1. Cu2O (space group Pn-3m), +1.5% uniaxial strain along [111]: rigid-ion Morse (force field) energy difference ΔE with respect to the unstrained lattice 0.487 meV per atom, uniaxial stress (+ tensile, − compressive) 0.791 GPa
2. ordered Si0.5Ge0.5 (space group Imm2, No. 44), -0.75% isotropic strain within the (100) plane: Tersoff (force field) energy difference ΔE with respect to the unstrained lattice 1.474 meV per atom, avg. in-plane stress (+ = tension) -1.480 GPa
3. GaAlSb2 (space group R3m), +2.4% biaxial strain in the (0001) plane, other dimensions held: PBEsol energy difference ΔE with respect to the unstrained lattice 12.38 meV per atom, avg. in-plane stress (+ = tension) 2.756 GPa
4. Si2CN4 (space group Aea2, No. 41), +2% isotropic strain within the (001) plane: GFN1-xTB (tight binding) energy difference ΔE with respect to the unstrained lattice 11.43 meV per atom, avg. in-plane stress (+ = tension) 6.321 GPa
5. ordered Mg0.75Zn0.25O (space group C2/m, No. 12), applied [100]–[010] shear of +6.75%: PBEsol energy difference ΔE with respect to the unstrained lattice 12.26 meV per atom, stress in shear 6.211 GPa
6. MoSeTe (space group P-6m2, No. 187), -4.5% isotropic strain within the (0001) plane: LDA energy difference ΔE with respect to the unstrained lattice 60.83 meV per atom, avg. in-plane stress (+ = tension) -10.63 GPa
7. WSiGe (space group P3212), +1.5% uniaxial strain along [0001]: r2SCAN energy difference ΔE with respect to the unstrained lattice 3.014 meV per atom, uniaxial stress (+ tensile, − compressive) 4.441 GPa
8. vacancy-ordered double perovskite cesium tin(IV) iodide, uniaxial [001] strain of +2%: PET-OMAD-S (machine-learned potential) energy difference ΔE with respect to the unstrained lattice 0.558 meV per atom, uniaxial stress (+ tensile, − compressive) 0.213 GPa
9. FeB-type TiSi (space group Pnma), -1% uniaxial strain along [010]: PET-OMat-S (machine-learned potential) energy difference ΔE with respect to the unstrained lattice 0.845 meV per atom, uniaxial stress (+ tensile, − compressive) -1.826 GPa
10. Ga5AlN6 (space group Cm, No. 8), +0.8% isotropic strain within the (010) plane: SevenNet-l3i5 (machine-learned potential) energy difference ΔE with respect to the unstrained lattice 1.669 meV per atom, avg. in-plane stress (+ = tension) 2.910 GPa
11. tausonite (strontium titanate), +2.4% isotropic strain within the (110) plane: PET-OMAD-S (machine-learned potential) energy difference ΔE with respect to the unstrained lattice 14.46 meV per atom, avg. in-plane stress (+ = tension) 7.907 GPa
12. Si11C (space group Pm), +1% biaxial strain in the (001) plane, other dimensions held: GFN1-xTB (tight binding) energy difference ΔE with respect to the unstrained lattice 2.247 meV per atom, avg. in-plane stress (+ = tension) 1.891 GPa
13. MoSSe, nanosheet, uniaxially strained in-plane by +0.75%, normal to a shortest lattice vector: MACE-MPA-0 (machine-learned potential) energy difference ΔE with respect to the unstrained lattice 0.689 meV per atom, uniaxial membrane stress (negative in compression) 0.952 N/m
14. PtSi5C5Sn (space group P3m1), +0.8% uniaxial strain along [1-100]: PET-OMat-S (machine-learned potential) energy difference ΔE with respect to the unstrained lattice 0.684 meV per atom, uniaxial stress (+ tensile, − compressive) 2.233 GPa
15. Ta4BC (space group I422, No. 97), applied [001]–[100] shear of +2.25%: PET-OMAD-S (machine-learned potential) energy difference ΔE with respect to the unstrained lattice 2.951 meV per atom, stress in shear 3.255 GPa
16. TiSiO4 (titanium orthosilicate) (space group C2/m, No. 12), uniaxial [010] strain of -1.5%: PBEsol energy difference ΔE with respect to the unstrained lattice 2.081 meV per atom, uniaxial stress (+ tensile, − compressive) -4.096 GPa
17. NiAs-type palladium antimonide, +1.5% isotropic strain within the (10-10) plane: MACE-MPA-0 (machine-learned potential) energy difference ΔE with respect to the unstrained lattice 3.055 meV per atom, avg. in-plane stress (+ = tension) 1.513 GPa
18. In5N2P3 (space group Imm2, No. 44), uniaxial [100] strain of -0.75%: PBEsol energy difference ΔE with respect to the unstrained lattice 0.409 meV per atom, uniaxial stress (+ tensile, − compressive) -0.775 GPa
19. TlInS3 (space group R3m), -1% biaxial strain in the (0001) plane: PBE+D3(BJ) energy difference ΔE with respect to the unstrained lattice 1.821 meV per atom, avg. in-plane stress (+ = tension) -1.249 GPa
20. Si6GeSn5 (space group P3m1), -3% biaxial strain in the (0001) plane: PET-OMat-S+D3(BJ) (machine-learned potential) energy difference ΔE with respect to the unstrained lattice 19.20 meV per atom, avg. in-plane stress (+ = tension) -4.161 GPa
21. tetragonal hafnium oxide, applied [100]–[001] shear of +1.5%: PBE energy difference ΔE with respect to the unstrained lattice 0.052 meV per atom, stress in shear 0.100 GPa
22. La2SSe2 (space group P-6m2), -2.4% biaxial strain in the (10-10) plane: r2SCAN energy difference ΔE with respect to the unstrained lattice 9.162 meV per atom, avg. in-plane stress (+ = tension) -1.785 GPa
23. paraelectric lithium niobate, -0.5% isotropic strain within the (11-20) plane: PET-OMAD-S (machine-learned potential) energy difference ΔE with respect to the unstrained lattice 0.498 meV per atom, avg. in-plane stress (+ = tension) -1.522 GPa
24. RbOH (rubidium hydroxide) (space group Cmcm, No. 63), -1% isotropic strain within the (001) plane: revPBE (remark: doubtful: it relaxed to a cell whose proportions differ from the given one's by over 8%) energy difference ΔE with respect to the unstrained lattice 0.273 meV per atom, avg. in-plane stress (+ = tension) -0.227 GPa